Relaxed structures from a DFT study of N at the coincidence interface of Mo(110) with two sheets of graphene

They can include metastable forms and reference structures, such as a clean host or a free molecule. Learned potentials proposed many of the starting structures, and made any amorphous part.

A slab (C88Mo96), relaxed in r2SCAN+rVV10 with the first 60 atoms held:
184
Lattice="1.8149 10.2666 0 -9.9819 5.1333 0 0 0 30.06" pbc="T T F"
C -5.473 10.73 9.573
C -4.086 11.024 9.614
C -4.894 8.398 9.722
C -5.863 9.403 9.737
C -6.438 11.729 9.739
C -3.52 8.694 9.757
C -3.122 10.023 9.778
C -3.699 12.345 9.825
C -6.036 13.057 9.795
C -4.665 13.352 9.801
C -5.284 7.086 10
C -2.564 7.698 10.038
C -6.088 4.4 10.061
C -4.325 6.07 10.112
C -2.96 6.374 10.145
C -7.204 9.109 10.107
C -1.772 10.313 10.148
C -7.791 11.437 10.077
C -6.99 14.052 10.092
C -4.173 2.376 10.19
C -4.732 4.732 10.185
C -8.411 5.111 10.191
C -7.046 5.419 10.156
C -6.639 6.76 10.165
C 1.209 7.289 10.248
C -1.184 7.99 10.241
C -8.188 10.099 10.226
C -3.769 3.719 10.337
C -2.386 4.034 10.342
C 0.403 4.657 10.347
C -1.989 5.363 10.343
C -0.193 6.996 10.321
C -8.987 7.451 10.337
C -7.604 7.77 10.289
C -0.783 9.33 10.274
C -1.373 11.651 10.318
C -8.371 13.76 10.276
C -1.795 1.696 10.385
C 0.005 3.324 10.447
C -0.593 5.658 10.414
C -9.383 6.122 10.379
C 0.618 9.624 10.358
C -0.797 0.695 10.466
C -1.396 3.029 10.454
Mo -7.962 4.524 12.526
Mo -5.227 4.489 12.514
Mo -3.43 7.044 12.519
Mo -6.158 7.075 12.505
Mo -7.042 9.609 12.515
Mo -7.939 12.18 12.54
Mo -2.529 12.222 12.537
Mo -1.604 1.899 12.626
Mo -2.489 4.467 12.597
Mo 0.206 4.518 12.61
Mo -8.897 7.095 12.6
Mo -0.707 7.073 12.592
Mo -4.327 9.641 12.594
Mo -1.64 9.649 12.56
Mo 1.114 9.608 12.603
Mo -5.235 12.199 12.588
C -4.402 9.698 6.495
C -3.027 10.007 6.548
C -5.383 10.706 6.48
C -4.979 12.037 6.529
C -4.804 8.371 6.592
C -2.05 9.001 6.626
C -6.757 10.398 6.561
C -2.626 11.336 6.636
C -7.735 11.405 6.62
C -3.606 12.342 6.625
C -7.332 12.735 6.628
C -5.958 13.041 6.612
C -7.373 4.099 6.745
C 0.877 5.965 6.743
C -0.102 6.972 6.744
C -3.826 7.367 6.689
C -2.452 7.672 6.682
C -6.176 8.067 6.691
C 0.3 8.301 6.724
C -7.157 9.072 6.687
C -0.679 9.307 6.718
C -8.309 13.74 6.731
C -5.023 3.398 6.774
C -6.001 4.405 6.793
C -8.35 5.104 6.848
C -5.599 5.734 6.828
C -4.226 6.042 6.817
C -6.576 6.742 6.817
C -1.475 6.667 6.785
C -0.279 10.634 6.821
C -1.26 11.639 6.809
C -7.908 15.066 6.841
C -0.721 0.67 6.917
C -2.674 2.699 6.931
C -3.653 3.705 6.896
C 0.477 4.64 6.864
C -3.25 5.036 6.902
C -1.876 5.342 6.902
C -7.948 6.434 6.895
C -8.926 7.44 6.944
C -8.524 8.768 6.851
C -0.318 2 6.99
C -1.3 3.006 7
C -0.896 4.336 6.959
Mo -6.164 3.215 14.708
Mo -3.447 3.212 14.74
Mo -7.05 5.778 14.701
Mo -4.333 5.789 14.698
Mo -2.513 8.336 14.733
Mo 0.204 8.344 14.741
Mo -7.935 8.355 14.732
Mo -5.224 8.353 14.702
Mo -8.848 10.924 14.735
Mo -6.143 10.929 14.714
Mo -3.435 10.903 14.724
Mo -0.723 10.904 14.747
Mo -7.059 13.488 14.734
Mo -0.7 3.216 14.78
Mo -9.772 5.78 14.768
Mo -1.61 5.783 14.761
Mo -1.616 1.932 16.973
Mo -7.956 4.495 16.957
Mo -5.245 4.502 16.956
Mo -2.526 4.503 16.963
Mo 0.214 4.498 16.97
Mo -8.859 7.061 16.963
Mo -6.141 7.063 16.954
Mo -3.431 7.069 16.955
Mo -0.698 7.061 16.969
Mo -7.048 9.631 16.96
Mo -4.335 9.632 16.953
Mo -1.614 9.629 16.967
Mo 1.109 9.634 16.971
Mo -7.958 12.201 16.964
Mo -5.238 12.198 16.955
Mo -2.525 12.2 16.964
Mo -6.149 3.218 19.192
Mo -3.429 3.216 19.193
Mo -0.702 3.215 19.19
Mo -9.775 5.782 19.191
Mo -7.053 5.783 19.192
Mo -4.333 5.782 19.191
Mo -1.611 5.782 19.19
Mo -7.957 8.348 19.193
Mo -5.238 8.347 19.191
Mo -2.519 8.349 19.189
Mo 0.205 8.348 19.197
Mo -8.866 10.914 19.197
Mo -6.144 10.915 19.19
Mo -3.428 10.916 19.191
Mo -0.706 10.916 19.198
Mo -7.053 13.481 19.19
Mo -1.61 1.932 21.426
Mo -7.961 4.501 21.427
Mo -5.241 4.499 21.426
Mo -2.517 4.498 21.427
Mo 0.205 4.499 21.426
Mo -8.869 7.066 21.427
Mo -6.146 7.065 21.425
Mo -3.425 7.064 21.426
Mo -0.703 7.066 21.428
Mo -7.053 9.63 21.426
Mo -4.331 9.632 21.425
Mo -1.61 9.633 21.427
Mo 1.114 9.631 21.428
Mo -7.961 12.198 21.427
Mo -5.24 12.199 21.425
Mo -2.519 12.201 21.426
Mo -6.148 3.216 23.557
Mo -3.425 3.217 23.554
Mo -0.702 3.216 23.555
Mo -9.777 5.783 23.555
Mo -7.055 5.781 23.556
Mo -4.331 5.784 23.556
Mo -1.61 5.782 23.555
Mo -7.961 8.348 23.554
Mo -5.238 8.348 23.556
Mo 0.205 8.349 23.555
Mo -2.519 8.35 23.556
Mo -8.868 10.914 23.554
Mo -6.145 10.915 23.555
Mo -3.426 10.916 23.555
Mo -0.703 10.917 23.554
Mo -7.053 13.481 23.556

A slab (C88Mo96), relaxed in r2SCAN+rVV10 with the first 60 atoms held:
184
Lattice="1.8149 10.2666 0 -9.9819 5.1333 0 0 0 30.06" pbc="T T F"
C -5.473 10.73 9.573
C -4.086 11.024 9.614
C -4.894 8.398 9.722
C -5.863 9.403 9.737
C -6.438 11.729 9.739
C -3.52 8.694 9.757
C -3.122 10.023 9.778
C -3.699 12.345 9.825
C -6.036 13.057 9.795
C -4.665 13.352 9.801
C -5.284 7.086 10
C -2.564 7.698 10.038
C -6.088 4.4 10.061
C -4.325 6.07 10.112
C -2.96 6.374 10.145
C -7.204 9.109 10.107
C -1.772 10.313 10.148
C -7.791 11.437 10.077
C -6.99 14.052 10.092
C -4.173 2.376 10.19
C -4.732 4.732 10.185
C -8.411 5.111 10.191
C -7.046 5.419 10.156
C -6.639 6.76 10.165
C 1.209 7.289 10.248
C -1.184 7.99 10.241
C -8.188 10.099 10.226
C -3.769 3.719 10.337
C -2.386 4.034 10.342
C 0.403 4.657 10.347
C -1.989 5.363 10.343
C -0.193 6.996 10.321
C -8.987 7.451 10.337
C -7.604 7.77 10.289
C -0.783 9.33 10.274
C -1.373 11.651 10.318
C -8.371 13.76 10.276
C -1.795 1.696 10.385
C 0.005 3.324 10.447
C -0.593 5.658 10.414
C -9.383 6.122 10.379
C 0.618 9.624 10.358
C -0.797 0.695 10.466
C -1.396 3.029 10.454
Mo -7.962 4.524 12.526
Mo -5.227 4.489 12.514
Mo -3.43 7.044 12.519
Mo -6.158 7.075 12.505
Mo -7.042 9.609 12.515
Mo -7.939 12.18 12.54
Mo -2.529 12.222 12.537
Mo -1.604 1.899 12.626
Mo -2.489 4.467 12.597
Mo 0.206 4.518 12.61
Mo -8.897 7.095 12.6
Mo -0.707 7.073 12.592
Mo -4.327 9.641 12.594
Mo -1.64 9.649 12.56
Mo 1.114 9.608 12.603
Mo -5.235 12.199 12.588
C -3.981 9.11 6.533
C -4.961 10.116 6.482
C -4.557 11.448 6.492
C -5.538 12.453 6.546
C -4.383 7.784 6.646
C -2.607 9.418 6.579
C -6.336 9.809 6.566
C -2.205 10.748 6.629
C -7.315 10.816 6.606
C -3.184 11.754 6.592
C -6.912 12.146 6.576
C -4.601 2.811 6.735
C -5.58 3.817 6.744
C -5.755 7.479 6.72
C 0.72 7.712 6.717
C -1.631 8.412 6.673
C -6.735 8.485 6.705
C -0.258 8.719 6.723
C -7.889 13.151 6.678
C -5.137 13.779 6.669
C -7.929 4.516 6.776
C -5.179 5.145 6.818
C -3.806 5.453 6.849
C -1.054 6.08 6.842
C -6.155 6.152 6.813
C 0.319 6.383 6.771
C -3.405 6.78 6.755
C -2.032 7.085 6.751
C 0.143 10.046 6.794
C -8.683 10.511 6.758
C -0.837 11.052 6.787
C -7.488 14.478 6.771
C -2.252 2.111 6.909
C -3.232 3.116 6.881
C -2.83 4.447 6.924
C -1.455 4.753 6.942
C -7.528 5.844 6.857
C -8.504 6.85 6.924
C -8.102 8.18 6.86
C -9.083 9.186 6.884
C 1.516 10.349 6.865
C 0.103 1.41 6.957
C -0.878 2.416 6.988
C -0.474 3.747 6.977
Mo -6.164 3.215 14.708
Mo -3.447 3.212 14.74
Mo -7.05 5.778 14.701
Mo -4.333 5.789 14.698
Mo -2.513 8.336 14.732
Mo 0.204 8.344 14.741
Mo -7.935 8.355 14.732
Mo -5.224 8.352 14.702
Mo -8.848 10.924 14.735
Mo -6.143 10.929 14.714
Mo -3.435 10.903 14.724
Mo -0.724 10.903 14.747
Mo -7.06 13.487 14.734
Mo -0.7 3.216 14.78
Mo -9.772 5.779 14.768
Mo -1.611 5.782 14.76
Mo -1.617 1.932 16.973
Mo -7.956 4.495 16.957
Mo -5.246 4.502 16.955
Mo -2.527 4.503 16.963
Mo 0.213 4.498 16.97
Mo -8.859 7.061 16.963
Mo -6.142 7.063 16.954
Mo -3.431 7.068 16.956
Mo -0.698 7.061 16.969
Mo -7.048 9.631 16.96
Mo -4.335 9.632 16.953
Mo -1.615 9.628 16.967
Mo 1.109 9.633 16.971
Mo -7.958 12.2 16.964
Mo -5.239 12.198 16.955
Mo -2.525 12.2 16.964
Mo -6.149 3.218 19.192
Mo -3.43 3.216 19.193
Mo -0.702 3.215 19.19
Mo -9.776 5.781 19.191
Mo -7.054 5.782 19.192
Mo -4.333 5.782 19.192
Mo -1.611 5.781 19.19
Mo -7.958 8.348 19.193
Mo -5.238 8.346 19.191
Mo -2.52 8.349 19.189
Mo 0.205 8.348 19.197
Mo -8.866 10.914 19.197
Mo -6.144 10.914 19.19
Mo -3.429 10.916 19.191
Mo -0.706 10.916 19.198
Mo -7.053 13.481 19.19
Mo -1.61 1.931 21.426
Mo -7.962 4.5 21.427
Mo -5.241 4.498 21.426
Mo -2.518 4.497 21.427
Mo 0.205 4.499 21.426
Mo -8.87 7.066 21.427
Mo -6.146 7.065 21.426
Mo -3.426 7.063 21.426
Mo -0.703 7.066 21.428
Mo -7.054 9.63 21.426
Mo -4.332 9.631 21.425
Mo -1.611 9.633 21.428
Mo 1.113 9.63 21.428
Mo -7.962 12.197 21.427
Mo -5.241 12.199 21.425
Mo -2.519 12.2 21.426
Mo -6.148 3.216 23.557
Mo -3.425 3.216 23.555
Mo -0.702 3.215 23.556
Mo -9.778 5.782 23.555
Mo -7.056 5.78 23.556
Mo -4.332 5.783 23.556
Mo -1.61 5.781 23.555
Mo -7.961 8.347 23.554
Mo -5.239 8.348 23.556
Mo -2.519 8.349 23.556
Mo 0.205 8.348 23.555
Mo -8.869 10.913 23.554
Mo -6.146 10.915 23.555
Mo -3.427 10.916 23.555
Mo -0.704 10.916 23.554
Mo -7.053 13.481 23.556
